Formula & Space group & Method & Result \\
\hline
monoclinic RbHgScSe$_3$ & C2/m & r2SCAN+rVV10 & crystal density 5.11 g cm⁻³; ΔE vs. competing phases 84 meV/atom; atomization energy per atom 3.56 eV/atom \\
orthorhombic TaWTe$_4$ & Pmn2$_1$ & rev-vdW-DF2 & volume per atom 26 A^3/atom \\